Simulation summary

SnPb₂S₂Se [P3m1] by HSEsol (remark: doubtful: the gap is so narrow that the bands may be inverted) → hole mass (harmonic mean over directions) 0.098 m_e
WMoCs₄O₄S₄ [C2] by PBEsol (remark: doubtful) → hole mass (harmonic mean over directions) 2.670 m_e
Cd₂MgCl₆ [C2/m] by PBEsol+D3(BJ) → hole mass (harmonic mean over directions) 1.749 m_e
IrZrSb [F-43m] by TASK → hole mass (harmonic mean over directions) 0.308 m_e
ZrSi2C3 [Imm2] by r²SCAN → hole mass (harmonic mean over directions) 0.812 m_e
AlNbO4 [I-4m2] by PBEsol → hole mass (harmonic mean over directions) 2.560 m_e, shear modulus (Hill average) 66.64 GPa, Young's modulus (Hill average) 178.5 GPa, elastic constant C11 364.0 GPa, elastic constant C12 120.0 GPa
InB₃AsPSb₂ [P1] by HSE12 → hole mass (harmonic mean over directions) 0.201 m_e, energy of mixing from InB3P2Sb2 and InB3As2Sb2 in the C2 structure 1.028 meV/atom
Cu₂BeCl₄ [I-42m] by r²SCAN → hole mass (harmonic mean over directions) 2.302 m_e
SrCs₂S₂O₈ [R-3m] by r²SCAN (remark: doubtful) → hole mass (harmonic mean over directions) 7.972 m_e
Cd₃CaF₄Cl₄ [Pm] by rVV10 (remark: doubtful) → hole mass (harmonic mean over directions) 1.881 m_e
InCuCd₂S₄ [I-42m] by HLE16 → hole mass (harmonic mean over directions) 0.878 m_e
InCuSr₂O₃Te [P4/nmm] by r²SCAN → hole mass (harmonic mean over directions) 0.473 m_e
NaKPH [P3m1] by LDA → hole mass (harmonic mean over directions) 0.983 m_e
InLu₂F₇ [Cmmm] by PBEsol → hole mass (harmonic mean over directions) 3.730 m_e, highest zone-centre vibration of the computed cell 516.2 cm⁻¹
AlLiS₂ [P-3m1] by r2SCAN+D3(BJ) → hole mass (harmonic mean over directions) 0.706 m_e
Ga2AlB2P5 [R3m] by r²SCAN → hole mass (harmonic mean over directions) 0.312 m_e
GaB₃N₂P₂ [Imm2] by SOGGA → hole mass (harmonic mean over directions) 1.306 m_e
Rb2Li2PbO4 [C2/m] by TASK → hole mass (harmonic mean over directions) 2.336 m_e
Ca4H5F3 [P-43m] by PBEsol → hole mass (harmonic mean over directions) 1.352 m_e, shear modulus (Hill average) 36.85 GPa, Young's modulus (Hill average) 91.82 GPa, highest zone-centre vibration of the computed cell 1020 cm⁻¹, energy of mixing from CaF2 and CaH2 in the Fm-3m structure 3.906 meV/atom, Poisson's ratio (Hill average) 0.246
GaAl4PAs4 [Imm2] by r2SCAN+D3(BJ)-ATM+SOC → hole mass (harmonic mean over directions) 0.262 m_e
SnAg₂BeS₄ [I-4] by PBEsol → hole mass (harmonic mean over directions) 0.466 m_e, shear modulus (Hill average) 21.53 GPa, Young's modulus (Hill average) 58.64 GPa, elastic constant C11 92.48 GPa, elastic constant C12 63.75 GPa
Al₂SeS [P2/m] by MGGAC → hole mass (harmonic mean over directions) 1.088 m_e
Ir₂ZnS₄ [Fd-3m] by r²SCAN → hole mass (harmonic mean over directions) 1.129 m_e
ZnHgMg₂S₄ [P-4m2] by PBEsol → hole mass (harmonic mean over directions) 0.493 m_e, shear modulus (Hill average) 19.67 GPa, Young's modulus (Hill average) 53.42 GPa, elastic constant C11 97.07 GPa, elastic constant C12 36.86 GPa
In2GaBSbP3 [Pmm2] by PBEsol (remark: doubtful: the gap is so narrow that the bands may be inverted) → hole mass (harmonic mean over directions) 0.133 m_e
WSrS₄ [I4₁/a] by r²SCAN → hole mass (harmonic mean over directions) 1.471 m_e
AgLiB₂S₄ [I-4] by r²SCAN → hole mass (harmonic mean over directions) 1.085 m_e, highest zone-centre vibration of the computed cell 664.3 cm⁻¹, energy of mixing from LiBS2 and AgBS2 in the I-42d structure 2.547 meV/atom
Mg₃Cd₂S₂Te₃ [R3m] by r²SCAN → hole mass (harmonic mean over directions) 0.389 m_e
Ba₄AsSe₂I [P2/m] by GLLB-SC → hole mass (harmonic mean over directions) 0.620 m_e
Zn₃MnSe₄ [P-43m] by v2-sregTM → hole mass (harmonic mean over directions) 0.476 m_e, largest spin moment on one atom 4.085 μB
SrBaSbF [P4/nmm] by r²SCAN → hole mass (harmonic mean over directions) 0.816 m_e
NbScPb₂O₆ [R-3] by mBJ → hole mass (harmonic mean over directions) 0.709 m_e